Simulation summary

Compound & Symmetry & Case & Method & Remark & Result \\
\hline
alpha-Ta5Si3 & I4/mcm & (101) surface, ending in Ta over Si & r2SCAN meta-GGA & - & outward shift δz of outer Ta atoms with respect to mid-slab -0.36 angstrom \\
TlTaOBr$_{2}$Cl$_{2}$ & C2 & neutral V$_{Br}$, Br-rich & r2SCAN+rVV10 & - & energy of formation with atoms fixed at their unrelaxed positions 3.41 eV \\
Sr2RhO4 & I41/acd & (001) surface, ending in O over Sr & r2SCAN meta-GGA & - & γ$_{surf}$ 0.67 J/m^2 \\
zircon-type ScAsO4 & I41/amd & Sc vacancy, in the growth that favours it most & r2SCAN with HSE06 band edges & further charges may be stable & defect formation energy of the +1 charge state for E$_{F}$ at the valence band edge 5.90 eV; defect formation energy of the 0 charge state for E$_{F}$ at the valence band edge 7.43 eV; defect formation energy of the -1 charge state for E$_{F}$ at the valence band edge 8.58 eV; defect formation energy of the -2 charge state for E$_{F}$ at the valence band edge 10.35 eV; defect formation energy of the -3 charge state for E$_{F}$ at the valence band edge 12.36 eV \\